First-principles data

iridium monosilicide (#62), sodium impurity atoms dissolved, element-rich limits at μi = μi(pure element) or where a vacancy formation energy reaches zero, other compounds neglected by r²SCAN (remark: this method missed its lab check; may not be converged with the cell's size; this route is in doubt) -> equilibrium activation energy of diffusion by Si vacancies, from its most stable site (Ir-rich) 2.87 eV, equilibrium activation energy of diffusion by Si vacancies, from its most stable site (Si-rich) 7.08 eV
titanium monosilicide (#62), aluminum impurity atoms dissolved, element-rich limits at μi = μi(pure element) or where a vacancy formation energy reaches zero, other compounds neglected by PBEsol on r2SCAN geometries (remark: the same calculation in r2SCAN missed its lab check) -> equilibrium activation energy of diffusion by Si vacancies, from its most stable site (Ti-rich) 4.22 eV, equilibrium activation energy of diffusion by Si vacancies, from its most stable site (Si-rich) 5.95 eV
cobalt disilicide (#225), cadmium impurity atoms dissolved, element-rich limits at μi = μi(pure element) or where a vacancy formation energy reaches zero, other compounds neglected by r²SCAN (remark: this method missed its lab check; this route is in doubt) -> equilibrium activation energy of diffusion by Si vacancies, from its most stable site (Co-rich) 2.58 eV, equilibrium activation energy of diffusion by Si vacancies, from its most stable site (Si-rich) 3.31 eV
tungsten silicide (#139), gallium impurity atoms dissolved, element-rich limits at μi = μi(pure element) or where a vacancy formation energy reaches zero, other compounds neglected by RPBE on r2SCAN geometries (remark: the same calculation in r2SCAN missed its lab check; may not be converged with the cell's size; this route is in doubt) -> equilibrium activation energy of diffusion by Si vacancies, from its most stable site (W-rich) 2.12 eV, equilibrium activation energy of diffusion by Si vacancies, from its most stable site (Si-rich) 2.57 eV